[r2SCAN meta-GGA] AuAl₂ (No. 225), Sn-on-Al substitution (Sn_Al): Bader charge on Sn = 0.41 e, magnetic moment on the Sn atom = 0 μB, relaxation volume = 8.2 Å³, d_min(Sn-Au) = 2.70 Å, d_min(Sn-Al) = 3.06 Å
[r2SCAN meta-GGA] an extra Sn atom in amorphous La2O3, charge +2, mean over cells' lowest sites (remark: a learned potential made the glass): Bader charge of Sn = 1.23 e, net spin magnetization = 0.0 μB
[r2SCAN meta-GGA] AlN (No. 186), decohesion at a (101̄0) layer of tin atoms substituting for aluminum, wurtzite-type, Sn sheet concentration 1.62 nm⁻², i.e. 1 per 4 (1×1) cells of the plane, no net charge, interplanar gap of 1.79 Å at the cut, each half ending in Al and N, Sn inside the crystal prior to cleavage: Bader charge on Sn = 1.54 e, d_min(Sn-N) = 2.108 Å, magnetic moment on the Sn atom = 0.18 μB, out-of-plane expansion at the sheet = 0.09 Å
[r2SCAN meta-GGA] amorphous Ru₇₀Ta₃₀ with one added Sn atom, relaxed from the largest voids, site-averaged (remark: a learned potential made the glass): Bader partial charge of tin at rest, not at the saddle point = 0.25 e, atoms-in-molecules (AIM) volume of Sn at its stable site = 16.3 Å³, magnetic moment of Sn at rest = 0 μB, first-neighbour distance of the Sn atom at its local energy minimum = 2.56 Å